Computed values

ωB97X-D3(BJ) predicts that gaseous Nb(NEt2)3 (name: tris(diethylamido)niobium) has a ZPE correction of 11.366 eV.